r2SCAN gives orthorhombic ordered Cd$_{0.8}$Zn$_{0.2}$Te(100) (Imm2) (6.9 Å thick film) (remark: doubtful: it includes the strain energy of another functional's geometry) a surface energy of 0.3 J m⁻².